Q: What does r²SCAN give for CaIrCoSi2 (space group I-4m2)?
A: The DOS within ~0.2 eV of E_F is 0.303 states/eV per atom.

Q: What does PBEsol give for VNb₂CN₂ (space group I4/mmm, No. 139)?
A: The DOS within ~0.2 eV of E_F is 0.593 states/eV per atom, the G_Hill is 162.8 GPa, the modulus of elasticity (Hill average) is 403.6 GPa, the C11 is 556.2 GPa, the C12 is 287.9 GPa and the C13 is 88.89 GPa.

Task: estimate the rVV10 result for sudovikovite (PtSe₂) (+0.75% shear, axes [11-20] and [0001]).
Answer: DOS within ~0.2 eV of E_F 0.265 states/eV per atom, Fermi-surface average of v_F 3.936 10⁵ m/s, strain energy 0.104 meV atom⁻¹ and shear stress τ 0.202 GPa

Q: What does rev-vdW-DF2 give for TaTiZnGa (space group I-4m2)?
A: The DOS within ~0.2 eV of E_F is 0.579 states/eV per atom and the Fermi-surface average of v_F is 4.199 10⁵ m/s.

Q: What does PBEsol give for Ni2In3 (space group P-3m1) (-1.6% uniaxial strain along [11-20])?
A: The DOS within ~0.2 eV of E_F is 0.328 states/eV per atom, the strain energy is 1.605 meV atom⁻¹ and the σ (uniaxial, tension positive) is -1.961 GPa.

Task: estimate the HSE06 result for ScZrRuPt (space group F-43m, No. 216).
Answer: DOS within ~0.2 eV of E_F 0.611 states/eV per atom, Fermi-surface average of v_F 4.938 10⁵ m/s, C11 129.3 GPa, C12 194.4 GPa and C44 70.54 GPa

Q: What does rev-vdW-DF2 give for W₃SSe₅ (space group P3m1, No. 156) (constrained to the Zr₃SSe₅ lattice)?
A: The DOS within ~0.2 eV of E_F is 0.657 states/eV per atom.

Task: estimate the r²SCAN result for LaGaZn (space group C2/m, No. 12).
Answer: DOS within ~0.2 eV of E_F 0.404 states/eV per atom, intraband plasma frequency ω_p (isotropic average) 2.308 eV and (ρλ)_avg over directions 36.82 10⁻¹⁶ Ω m²

Task: estimate the r2SCAN+D3(BJ) result for Y₂ZrScP₂ (space group Immm, No. 71) (-1.6% (001) biaxial strain).
Answer: DOS within ~0.2 eV of E_F 0.986 states/eV per atom, strain energy 6.577 meV atom⁻¹ and average in-plane stress (tensile positive) -3.314 GPa

Q: What does r²SCAN give for NbRh (space group P2₁/m, No. 11)?
A: The DOS within ~0.2 eV of E_F is 0.692 states/eV per atom, the Fermi-surface average of v_F is 4.816 10⁵ m/s, the intraband plasma frequency ω_p (isotropic average) is 5.715 eV and the (ρλ)_avg over directions is 8.647 10⁻¹⁶ Ω m².

Task: estimate the HSE06 result for BaY (space group P6₃/mmc, No. 194).
Answer: DOS within ~0.2 eV of E_F 1.462 states/eV per atom

Q: What does r2SCAN+rVV10 give for Ba₂MnZn₂Sb₂O₂ (space group I4/mmm, No. 139)?
A: The DOS within ~0.2 eV of E_F is 0.047 states/eV per atom, the spin polarisation near the Fermi level is 52.62 % and the highest spin magnetic moment among all atomic sites is 4.248 Bohr magnetons.

Task: estimate the HSE06 result for LaRh₂GaGe (space group I4mm, No. 107).
Answer: DOS within ~0.2 eV of E_F 0.372 states/eV per atom

Q: What does PBEsol give for NbO (space group Pm-3m) (at 10 GPa)?
A: The DOS within ~0.2 eV of E_F is 0.365 states/eV per atom, the intraband plasma frequency ω_p (isotropic average) is 5.788 eV and the (ρλ)_avg over directions is 9.713 10⁻¹⁶ Ω m².

Task: estimate the r²SCAN result for Sr₄PtPd (space group C2/m, No. 12).
Answer: DOS within ~0.2 eV of E_F 0.335 states/eV per atom, G_Hill 7.74 GPa, modulus of elasticity (Hill average) 20.41 GPa, ν (Hill average) 0.318, polycrystalline longitudinal elastic wave velocity v_l 2.521 km/s and v_t (polycrystal) 1.302 km/s

Q: What does HISS give for Mo₄Ru₃Al (space group P4/mmm, No. 123) (constrained to the Ta₄Ru₃Al lattice)?
A: The DOS within ~0.2 eV of E_F is 0.568 states/eV per atom.

Task: estimate the AM05 result for Pd₂CuGa (space group P4/mmm, No. 123).
Answer: DOS within ~0.2 eV of E_F 0.182 states/eV per atom and Fermi-surface average of v_F 6.201 10⁵ m/s

Q: What does r²SCAN give for Ti₂AlN MAX phase (+2.25% shear, axes [0001] and [11-20])?
A: The DOS within ~0.2 eV of E_F is 0.445 states/eV per atom, the strain energy is 2.873 meV atom⁻¹ and the shear stress τ is 3.136 GPa.

Task: estimate the LAK result for ScSe (space group P-6m2, No. 187).
Answer: DOS within ~0.2 eV of E_F 1.401 states/eV per atom and Fermi-surface average of v_F 2.281 10⁵ m/s

Task: estimate the r²SCAN result for VPd (space group Pmma).
Answer: DOS within ~0.2 eV of E_F 1.183 states/eV per atom and Fermi-surface average of v_F 2.914 10⁵ m/s

Q: What does PBEsol+SOC give for Ti₂SiN (space group R3m, No. 160)?
A: The DOS within ~0.2 eV of E_F is 0.321 states/eV per atom and the Fermi-surface average of v_F is 5.315 10⁵ m/s.

Task: estimate the PBEsol result for AgAl (space group I4₁/amd, No. 141) (constrained to the AgIn lattice).
Answer: DOS within ~0.2 eV of E_F 0.388 states/eV per atom, intraband plasma frequency ω_p (isotropic average) 8.165 eV, in-plane Drude plasma frequency 8.354 eV, free-carrier plasma energy in the c direction 7.775 eV, (ρλ)_avg over directions 8.558 10⁻¹⁶ Ω m² and product of resistivity and electron mean free path in the ab plane 8.319 10⁻¹⁶ Ω m²

Q: What does PBEsol give for ZrNbGe₂Sb₂ (space group P4mm, No. 99) (-2% (001) biaxial strain)?
A: The DOS within ~0.2 eV of E_F is 0.267 states/eV per atom, the strain energy is 12.38 meV atom⁻¹ and the average in-plane stress (tensile positive) is -5.155 GPa.

Q: What does HSE06 give for Hf₃ON (space group R3m, No. 160) (constrained to the Hf₃CN lattice)?
A: The DOS within ~0.2 eV of E_F is 0.294 states/eV per atom.